W3MoMn8 (P3m1)
functional: PBEsol
cell volume per atom: 12 Å³ per atom

BaSbAs$_{2}$ (No. 12), +4.5% shear strain between [010] and [100]
functional: MS-B86bl
D(E) averaged from about 0.2 eV below to about 0.2 eV above E$_{F}$: 0.059 states/eV per atom